First-principles data

Compound, System, Theory, Energy of mixing from WMoS2Te2 and WMoSe2Te2 as such sheets [meV/atom]
W2Mo2SeS3Te4, two-dimensional crystal, DFT-PBE, -1.693